When Mn9Fe11Ge12 [P-62m] is calculated with r2SCAN, the volume per atom is 13 Å³/atom.